Calculations on Rb2YInI6 [R3] with r2SCAN+rVV10 yield a calculated min. direct gap (incl. SOC) of 2.58 eV.
With r2SCAN+rVV10, we obtain for RbTl2CdBr5 [I4/mcm] a calculated min. direct gap (incl. SOC) of 2.64 eV.